Computed values

With rigid-ion Morse (force field), we obtain for TiSi2O6 (C2, no. 5) (-3.6% [010] uniaxial strain, lateral dimensions fixed) an elastic strain energy of 3.821 meV per atom and a uniaxial stress (tension positive) of -2.394 GPa.

Calculations on Ta4NbVC4 (C2/m, no. 12) with DFT-PBE yield a lattice parameter a of 14.87 Å, a b-axis length of 3.129 Å, a cell length c of 5.412 Å, a density of 12.17 g/cm^3, a mean nearest-neighbor separation of 2.161 Å and a conventional unit-cell parameter β of 97.03 deg.